DFT results

Q: What does DFT (PBEsol) give for the band of the symmetric Hf-Cl stretch of Cl bonded to Hf (one mode per cell) at the reacting site after the step O-H* + HfCl4 → O-HfCl3* + HCl on dehydrated a-SiO2 with 1.4 free OH groups per nm² and strained, exposed Si atoms (cell covering 1.5 square nanometres) (remark: not checked against measurements; one small patch, and a learned potential made the glass; the product may have lower forms; rough, from few k-points)?
A: The infrared intensity (per cell, summed over both in-plane directions) is 53 km/mol.

Task: estimate the PBEsol ΔSCF on r2SCAN+rVV10 geometries result for a Si atom (in C3H8Si; bonded to 3 C, and to N of the surface) of reacted SiMe3Cl (split into C3H8Si (on N and Si), H (on N) and Cl (on Si)) on bare β-Si3N4(0001) (coverage 0.67 per nm²) (remark: not checked against measurements; the surface is metastable, as it has a lower form; other products may be lower).
Answer: core-level Si 2p3/2 binding-energy shift (relative to Si bonded to 3 C and Cl in gaseous SiMe3Cl) -0.76 eV